First-principles data

r2SCAN run on tetragonal CuAl2 (I4/mcm, tetragonal), suspended 1.48 nm diameter [110]-oriented nanowire, 102 atoms per unit cell, composition Al68Cu34 (remark: not checked against measurements) finished: energy per atom relative to the bulk crystal at 0 K = 0.343 eV/atom, effective surface energy γ_eff at 0 K (excess energy per nominal area) = 1.42 J m⁻²
ωB97M-V//ωB97X-D3(BJ) run on gaseous InMe(NEt2)⁻, anion of: (diethylamido)(methyl)indium finished: 2S+1 (ground state) = 1
rev-vdW-DF2 run on monoclinic Ti3O5 (C2/m, monoclinic) finished: energy above this structure for a polymorph in space group Cmcm = 0.026 eV/atom, energy above this structure for a polymorph in space group C2/c = 0.009 eV/atom
r2SCAN-D4//ωB97X-D3(BJ) run on gaseous InF3(NCMe), name: (acetonitrile)trifluoroindium (remark: not checked against measurements) finished: vertical ionization energy = 11.44 eV, adiabatic ionization energy = 10.92 eV, EA_v = 0.36 eV, adiabatic electron affinity (anion is a weakly bound complex of fragments) = 2.06 eV, anion vertical detachment energy (anion consists of loosely bound fragments) = 4.23 eV